{"formula": "SnMgP2O8", "sg": "C2/m", "case": "+0.5% biaxial strain parallel to (010)", "xc": "DFT-r2SCAN", "remark": "doubtful", "hole effective mass (harmonic mean over directions) [m_e]": 2.050}
{"formula": "Al5GaInP7", "sg": "R3m", "case": "+1% biaxial strain parallel to (0001)", "xc": "DFT-PBEsol", "hole effective mass (harmonic mean over directions) [m_e]": 0.381, "ΔE vs. the undeformed cell [meV atom⁻¹]": 2.310, "average in-plane stress (tensile positive) [GPa]": 1.734}
{"formula": "BaNiO2", "sg": "Cmcm", "case": "+2.4% biaxial strain in the (100) plane", "xc": "AK13", "remark": "doubtful", "hole effective mass (harmonic mean over directions) [m_e]": 1.911}
{"formula": "ZrLiCsF6", "sg": "P312", "case": "-3% biaxial strain parallel to (0001)", "xc": "DFT-r2SCAN", "hole effective mass (harmonic mean over directions) [m_e]": 2.132, "ΔE vs. the undeformed cell [meV atom⁻¹]": 6.657, "average in-plane stress (tensile positive) [GPa]": -1.694}
{"formula": "Al7NP6", "sg": "I-4m2", "xc": "DFT-r2SCAN", "hole effective mass (harmonic mean over directions) [m_e]": 0.399}
{"formula": "Cd7STe6", "sg": "I-4m2", "xc": "mBEEF", "hole effective mass (harmonic mean over directions) [m_e]": 0.238}
{"formula": "C26H18N4Ni", "sg": "Cmc21", "case": "under an applied pressure of 4.5 GPa", "xc": "DFT-r2SCAN", "hole effective mass (harmonic mean over directions) [m_e]": 1.877}
{"formula": "Li14P2N6O3", "sg": "P-3", "case": "+2.4% (0001) biaxial strain, out-of-plane dimension fixed", "xc": "DFT-r2SCAN", "remark": "doubtful", "hole effective mass (harmonic mean over directions) [m_e]": 2.730}
{"formula": "Sn3Ge3Cl16", "sg": "P1", "xc": "DFT (LDA)", "hole effective mass (harmonic mean over directions) [m_e]": 1.485}
{"formula": "C7H6As2", "sg": "P21", "case": "on the lattice of C7H6P2", "xc": "MS0", "remark": "doubtful", "hole effective mass (harmonic mean over directions) [m_e]": 2.408}
{"formula": "Ga4SnO7", "sg": "Pc", "xc": "DFT-PBEsol", "remark": "doubtful", "hole effective mass (harmonic mean over directions) [m_e]": 2.301}
{"formula": "ScSF", "sg": "Pmmn", "xc": "HSE06+D3", "remark": "doubtful", "hole effective mass (harmonic mean over directions) [m_e]": 0.590}
{"formula": "InAl3As2P2", "sg": "P3m1", "case": "-1% uniaxial strain along [11-20]", "xc": "OFR2", "hole effective mass (harmonic mean over directions) [m_e]": 0.345, "ΔE vs. the undeformed cell [meV atom⁻¹]": 0.844, "applied uniaxial stress (σ > 0 for tension) [GPa]": -1.097}
{"formula": "GeHfO3", "sg": "Pm-3m", "case": "under an applied pressure of 12 GPa", "xc": "DFT-r2SCAN", "remark": "doubtful", "hole effective mass (harmonic mean over directions) [m_e]": 1.602}
{"formula": "MoV2O8", "sg": "Cmm2", "case": "+1.5% strain along the [100] axis, no transverse cell relaxation", "xc": "TASK", "hole effective mass (harmonic mean over directions) [m_e]": 2.028}
{"formula": "monoclinic cadmium metasilicate", "case": "+2% strain along the [010] axis, no transverse cell relaxation", "xc": "PBEsol+D3", "remark": "doubtful", "hole effective mass (harmonic mean over directions) [m_e]": 3.032}